{"compound": "BeAg2SiTe3S", "space_group": "P1, no. 1", "method": "HSE06", "calculated bandgap energy [eV]": 2.10}
{"compound": "ScTiNi4Al2", "space_group": "P-6m2, no. 187", "method": "PBEsol", "heat of formation [eV per atom]": -0.58}
{"compound": "GaSnBi", "space_group": "I4mm, no. 107", "system": "(100) biaxial strain, ε∥ = +1%, ε⊥ = 0", "method": "HSE06", "calculated bandgap energy [eV]": 0.00}
{"compound": "CePt2Zn3", "space_group": "P6/mmm", "method": "PET-OMat-S (machine-learned potential)", "cell volume per atom [A^3/atom]": 18.0}